* rock-salt tantalum(IV) carbide in Fm3̄m, under biaxial strain of -0.8% in the (001) plane: DFT (PBEsol) electrical resistivity at 300 K 14 uOhm cm [experiment: unstrained TaC (cubic (A1), Fm-3m): resistivity = 25 μΩ cm]
* tetragonal intermetallic Ti₂Cd in I4/mmm, under biaxial strain of -0.8% in the (001) plane: DFT (PBEsol) electrical resistivity at 300 K 31 uOhm cm
* cubic Al (aluminium) in Fm3̄m, +1% [001] uniaxial strain: DFT (PBEsol) electrical resistivity at 300 K 2 uOhm cm [experiment: unstrained Al (fcc, Fm-3m): resistivity = 2.82 μΩ cm (293 K)]
* B2 LuAu, under biaxial strain of -1.5% in the (001) plane: DFT (PBEsol) electrical resistivity at 300 K 18 uOhm cm